wurtzite GaN (P6₃mc), Fe–Mg complex (Fe(Ga)–Mg(Ga)), charge 0, spin 2, about Cs symmetry, nucleus: Ga with 4 N at 1.93 to 1.96 Å, 3.2 Å from the atom with the most spin, mean of 2 alike
functional: HSE06
remark: the isotropic part lacks core polarization
smallest-magnitude principal value of the ⁶⁹Ga hyperfine tensor: 16.5 MHz
intermediate-magnitude principal value of the ⁶⁹Ga hyperfine tensor: 17.1 MHz
largest-magnitude principal value of the ⁶⁹Ga hyperfine tensor: 22.9 MHz

beta-Ga₂O₃ (C2/m), C–Ti complex (C(O)–Ti(Ga)), charge 0, spin 1/2, on the Ga site with 6 O at a mean 2.00 Å and the O site with 3 Ga at a mean 1.87 Å, about Cs symmetry, nucleus: Ga with 3 O at 1.86 to 1.89 Å and 1 C at 1.89 Å, 1.89 Å from the atom with the most spin, mean of 2 alike
functional: HSE06
remark: this charge is never the stable one; the isotropic part lacks core polarization
smallest-magnitude principal value of the ⁶⁹Ga hyperfine tensor: -115 MHz
intermediate-magnitude principal value of the ⁶⁹Ga hyperfine tensor: -125 MHz
largest-magnitude principal value of the ⁶⁹Ga hyperfine tensor: -129 MHz